Computed values

SnAg2SrS3Se (space group P1), -0.75% uniaxial strain along [010] / PBEsol / computed Eg (direct): 0.910 eV
Pb2CPNIBr (space group Pm) / DD-r2SCANH / computed Eg (direct): 2.989 eV
SeOH2 (space group Pca2_1), at 4.5 GPa / RS-DDH / computed Eg (direct): 3.392 eV
hexagonal Na2CO3, -1% biaxial strain in the (0001) plane / HSE06 / computed Eg (direct): 4.967 eV / E_strain: 1.043 meV/atom / average in-plane normal stress (+ tensile, − compressive): -1.363 GPa